First-principles data

- amorphous gallium zinc oxide with an atomic Ga:Zn ratio of 5:1, O atom (bonded to 3 Ga; 2.34 Å from the defect) at an O vacancy (charge +2; the missing O was bonded to 3 Ga and 1 Zn; nearest metals Ga at 2.1 Å, Ga at 2.3 Å, Ga at 2.8 Å, Zn at 2.9 Å and Ga at 3.1 Å): LAK on r²SCAN geometries (remark: such values missed their lab check; a learned potential made the glass; includes a lasting rearrangement of the glass) C_Q(¹⁷O) 5.42 MHz
- (100) silicon with a 2×1 dimer reconstruction and every dimer atom singly F-terminated, etch step (*Si)2(*SiF)Si• + CH3Cl(g) → (*Si)2(*SiF)SiCl + CH3(g) (the dangling bond taking Cl from CH3Cl), 1.18 nm² cell: HSE06-D3(BJ)//r²SCAN+rVV10 (remark: not checked against measurements) ΔE_ads prior to reaction (< 0 when bound) -0.37 eV, reaction energy from separated reactants to separated products -0.37 eV, ΔE_rxn from isolated reactants to adsorbed products (before desorption) -0.50 eV, desorption energy E_des of the volatile product 0.12 eV
- α-cristobalite SiO2(101) with 4.9 Q³ silanols/nm², Al atom (in AlCl; bonded to Cl, and to 2 O and Si of the surface) of reacted AlCl (turned into AlClHO (with OH from the slab, on O and Si)), coverage 0.61 per nm²: r²SCAN ΔSCF on r²SCAN+rVV10 geometries (remark: not checked against measurements; other products may be lower) core-level Al 2p3/2 binding-energy shift (relative to Al bonded to Cl in gaseous aluminium monochloride) -1.76 eV, initial-state part of the Al 2p3/2 shift (relative to Al bonded to Cl in gaseous aluminium monochloride) -0.17 eV, final-state (screening) part of the Al 2p3/2 shift (relative to Al bonded to Cl in gaseous aluminium monochloride) -1.59 eV
- NiSi2 (Fm-3m), off-center Cl on Ni's site: RPBE + defect scattering theory (remark: not checked against measurements; the real crystal may never be dilute in its defects) dilute-limit defect resistivity per at.% 33.6 μΩ cm per at.%
- a free-standing (001) film of 6 cation layers cut from anatase (I41/amd) TiO2, 2×2 cell, with 2 × (O added as a peroxide) on each face per 57 Å² cell: r²SCAN+rVV10 (remark: not checked against measurements; the k-mesh can miss a band edge) electron affinity (EA) based on the bulk conduction band edge, averaged over the top and bottom surfaces 5.30 eV
- SiMe2(NMe2)2 adsorbed on bare RuAl(110), coverage 1.00 per nm², intact: r²SCAN+rVV10 adsorbate net charge from Bader analysis 0.02 e, change in surface work function due to the adsorbate -1.67 eV
- gaseous Si(iPr)F2, name: difluoro(isopropyl)silicon: ωB97M-V//ωB97X-D3(BJ) energy change on structural relaxation of the cation after vertical ionization -1.14 eV, E(anion, optimized) − E(anion, neutral geometry) -0.63 eV
- 2H-MoS2 (P63/mmc), interstitial Mn, in the growth that favours it most, with chemical potentials relative to the elements of -0.84 eV for Mn: r²SCAN+rVV10 with HSE06 band edges (remark: a lower state may be missing; not checked against measurements) defect formation energy of the +2 charge state for EF at the valence band edge -0.14 eV, defect formation energy of the +1 charge state for EF at the valence band edge 1.05 eV, defect formation energy of the 0 charge state for EF at the valence band edge 2.38 eV, defect formation energy of the -1 charge state for EF at the valence band edge 3.91 eV, defect formation energy at mid-gap 1.33 eV
- amorphous HfO2 with 6.7 OH per nm², reaction O-H* + Hf(MeCp)2Me(OMe) → O-Hf(MeCp)2(OMe)* + CH4 (Hf(MeCp)2Me(OMe) = methoxo(methyl)bis(methylcyclopentadienyl)hafnium) at a full inhibitor layer of butylphosphonic acid (bound by BuPO3H2 + OH* → PC4H10O3* + H2O; 3.3 per nm²), less one molecule per cell,, 1.19 nm² cell: rev-vdW-DF2//r²SCAN+rVV10 (remark: not checked against measurements; a product has no bond to the surface, and might desorb; a surface atom is drawn up, over an unknown barrier; one patch of a glass that a learned potential made) reaction energy from the separated reactants to the adsorbed products -1.49 eV
- (Al, H) co-doped rutile TiO2 (1 Ti-site Al and 1 interstitial H in 8 f.u.), lowest arrangement found, (110) film clamped to the lattice of RuO2, space group P1, the ideal rutile cell's axes a ≤ b, single domain at 0 K and fixed strain: LDA (remark: the same calculation in r2SCAN+rVV10 missed its lab check; the cell is polar, so this may be a frozen ferroelectric's response; undoped rutile TiO2 comes out much too soft) average total (electronic + ionic) dielectric constant 120, static εr perpendicular to the film surface 121, static dielectric constant along a 83.8, static dielectric tensor component εbb 102, static permittivity parallel to the c axis 175
- amorphous Si3N4 with 4.3 NH2 and 4.3 NH per nm², reaction N-H* + Mo(NtBu)2(NMe2)2 → N-Mo(NtBu)2(NMe2)* + HNMe2 (Mo(NtBu)2(NMe2)2 = bis(tert-butylimido)bis(dimethylamido)molybdenum) at a full inhibitor layer of acetic acid (bound by AcOH + NH2* → C2H3O2* + NH3; 4.3 per nm²), less one molecule per cell,, 1.16 nm² cell: r²SCAN+rVV10 (remark: an unconfirmed saddle; one patch of a glass that a learned potential made; the slab has a lower form) shorter forming-or-breaking H-N distance at the TS 1.04 angstrom, longer reacting H-N distance at the transition state 2.08 angstrom, shorter forming-or-breaking Mo-N distance at the TS 2.15 angstrom, longer reacting Mo-N distance at the transition state 3.01 angstrom
- Hf0.5Zr0.5O2:Ce (Pca2₁, Ce on 6.25% of cation sites), (111) film at +2% biaxial strain, one quasi-random Hf15Zr15Ce2O64 cell, single domain, axis 1 the long one and 3 along the polarization as counted from fluorite: GGA-PBEsol (remark: not checked against measurements) C11 294 GPa, C22 361 GPa, C33 356 GPa, C23 115 GPa, C13 85 GPa, C12 110 GPa